Calculated properties

PrPt5 (P6/mmm), (11-22) surface / r2SCAN / work function Φ: 4.62 eV
Pd₅B (001) surface (P2₁/c) / r2SCAN / work function Φ: 4.67 eV
Tm4HfN5 (I4/m), (001) surface / r2SCAN / work function Φ: 1.84 eV
V2IrB2 (Pnnm), (110) surface / r2SCAN / work function Φ: 4.42 eV
V₅Sb₄ (110) surface (I4/m) / r2SCAN / work function Φ: 4.57 eV
Nb₃Ir₅ (221) surface (Cmmm) / r2SCAN / work function Φ: 4.83 eV
Ni₂B (312) surface (I4/mcm), no spin / r2SCAN / work function Φ: 5.10 eV
Sc₂GaP (101) surface (Cmcm) / r2SCAN / work function Φ: 3.97 eV
Mg₃In (202̄5) surface (R3̄m) / r2SCAN / work function Φ: 3.81 eV
Sc₈Ti₉InB₃₆ (101̄4) surface (R3̄m) / r2SCAN / work function Φ: 3.93 eV
Zr₂V₃Ru (112̄0) surface (P6₃/mmc) / r2SCAN / work function Φ: 3.85 eV
Pd6SnSb (P4/mmm), (100) surface / r2SCAN / work function Φ: 4.62 eV
B2 ScCu (110) surface / r²SCAN+rVV10 / work function Φ: 3.69 eV
Sc₃OsC₄ (100) surface (Immm) / r²SCAN+rVV10 / work function Φ: 3.71 eV
TaCuGa₂ (111) surface (P4/mmm) / r2SCAN / work function Φ: 4.68 eV
Y3Ag3Ga8 (Immm), (123) surface / PBEsol / work function Φ: 4.22 eV
L10 TiAl (110) surface / r2SCAN / work function Φ: 3.98 eV
Er₂Al (103) surface (Pnma) / r2SCAN / work function Φ: 3.26 eV
Ca₃Bi₂O (110) surface (Cmcm) / r²SCAN+rVV10 / work function Φ: 3.95 eV
Ba₂Rh₂In (110) surface (C2/c) / r²SCAN+rVV10 / work function Φ: 2.13 eV
L11 PdAg (022̄1) surface (R3̄m) / r²SCAN+rVV10 / work function Φ: 4.75 eV
Cu9Au2Ge (P4/mmm), (113) surface / r2SCAN / work function Φ: 4.87 eV
FeCoGe₄ (010) surface (Cmmm) / r2SCAN / work function Φ: 4.89 eV
rock salt NbC (100) surface (Fm3̄m) / r2SCAN / work function Φ: 3.65 eV; vs experiment: NbC (Fm-3m): work function = 4.02 eV (298 K)
Mg₂Al₇ (100) surface (C2/m) / r2SCAN / work function Φ: 3.88 eV
W2OsB2 (Pnnm), (210) surface / r2SCAN / work function Φ: 5.01 eV
ZrGe₂ (021) surface (Cmcm) / r²SCAN+rVV10 / work function Φ: 4.73 eV
ScTiN₂ (001) surface (I4₁/amd) / r2SCAN / work function Φ: 2.47 eV
La₃Pd₄ (43̄1̄1) surface (R3̄) / r2SCAN / work function Φ: 2.98 eV
YAg₄Al₂ (211) surface (I4/mmm) / r2SCAN / work function Φ: 4.06 eV
Sc3Ge2 (P4/mbm), (310) surface / r2SCAN / work function Φ: 3.69 eV
Ti₃BeP₂ (001) surface (Pnma) / r²SCAN+rVV10 / work function Φ: 4.25 eV